Within DFT (r2SCAN), NaRhSeS (R3m) is found to have an electron effective mass m* of 0.36 m_0.
Mg4P6N12Te (I-43m) was studied in DFT (r2SCAN), where its electron effective mass m* equals 0.45 m_0.
Eu₂BN₂I (R3̄m, #166) was studied in DFT (r2SCAN), where its electron effective mass m* equals 0.61 m_0.
NiCo₃O₈ (R3̄m, #166) was studied in r2SCAN+U+rVV10, where its electron effective mass m* equals 4.50 m_0.
Within DFT (r2SCAN), ScInS2 (R3m) is found to have an electron effective mass m* of 0.41 m_0.
Within DFT (r2SCAN), BaSrYBiO₆ (P222, #16) is found to have an electron effective mass m* of 0.59 m_0.
Cs₄HfS₄ (I4̄2m, #121) was studied in r2SCAN+rVV10, where its electron effective mass m* equals 0.92 m_0.
LaPuO₂I₂ (P4mm, #99) was studied in r2SCAN+rVV10, where its electron effective mass m* equals 13.00 m_0.
Within r2SCAN+rVV10, C₇H₁₂Cl₃CuNO (P1̄, #2) is found to have an electron effective mass m* of 23.00 m_0.
K₂SrF₄ (Pbam, #55) was studied in DFT (r2SCAN), where its electron effective mass m* equals 0.60 m_0.
BiMnAlO₅ (Pbam, #55) was studied in r2SCAN+U, where its electron effective mass m* equals 3.40 m_0.
Within r2SCAN+rVV10, Rb5O2Br (Cmcm) is found to have an electron effective mass m* of 0.42 m_0.
Within r2SCAN+rVV10, Ba₂SrAs₄ (Fdd2, #43) is found to have an electron effective mass m* of 0.52 m_0.
Within r2SCAN+rVV10, C₁₆H₂₈N₂O₅S (P1, #1) is found to have an electron effective mass m* of 5.90 m_0.
Li₃DyBi₂S₆ (C2/m, #12) was studied in DFT (r2SCAN), where its electron effective mass m* equals 0.52 m_0.
Within r2SCAN+rVV10, Mg(BC4N4)2·2H2O (I-42d) is found to have an electron effective mass m* of 6.60 m_0.